Computed values

According to HSE06+D3, krypton (Im-3m) has a density of 2.514 g/cm³, a mean distance to the nearest neighbour of 4.158 Å, a lattice constant a of 4.802 Å and a shortest distance from Kr to another atom of 4.158 Å. In the lab, Kr (solid, Fm-3m) shows a density of 3.07 g/cm³ (solidified gas).
According to PBEsol, the Mn-Os-Ga compound Mn4OsGa (C2/m) (remark: doubtful) has a density of 10.94 g/cm³, a mean distance to the nearest neighbour of 2.511 Å, a lattice constant a of 8.213 Å, a lattice constant b of 3.679 Å, a lattice constant c of 5.101 Å and a β of the conventional cell of 109.2 °.
According to PBEsol, the terbium silver sulfide TbAgS2 (R-3m) has a density of 6.786 g/cm³, a mean distance to the nearest neighbour of 2.731 Å, a lattice constant a of 3.993 Å, a lattice constant c of 17.59 Å and a mean distance from the Ag site to its 6 nearest neighbours of 2.735 Å.
According to PBEsol, the potassium erbium sulfide KErS2 (P6_3/mmc) has a density of 4.534 g/cm³, a mean distance to the nearest neighbour of 2.825 Å, a lattice constant a of 3.986 Å, a lattice constant c of 14.40 Å and a mean distance from the K site to its 6 nearest neighbours of 3.157 Å.
At the PBEsol level, the Ru-Fe-Cd compound RuFe3Cd4 (P4/mmm) shows a density of 9.656 g/cm³, a mean distance to the nearest neighbour of 2.722 Å, a lattice constant a of 3.281 Å, a lattice constant c of 11.48 Å and a mean distance from the Cd site to its 14 nearest neighbours of 2.906 Å.
According to r²SCAN, Tl2Te5 (C2/m) has a density of 6.833 g/cm³, a mean distance to the nearest neighbour of 3.039 Å, a lattice constant a of 11.29 Å, a lattice constant b of 8.908 Å, a lattice constant c of 5.624 Å and a β of the conventional cell of 115.8 °.
At the PBEsol level, the Au-Pt compound Au4Pt3 (Imm2) shows a density of 20.24 g/cm³, a mean distance to the nearest neighbour of 2.794 Å, a lattice constant a of 2.821 Å, a lattice constant b of 4.018 Å, a lattice constant c of 19.88 Å and a mean distance from the Au site to its 12 nearest neighbours of 2.842 Å.
According to rev-vdW-DF2, Sb2Ga2Se3Te3 (R3m) has a density of 6.147 g/cm³, a mean distance to the nearest neighbour of 2.825 Å, a lattice constant a of 4.031 Å, a lattice constant c of 57.74 Å and a mean distance from the Ga site to its 6 nearest neighbours of 2.765 Å.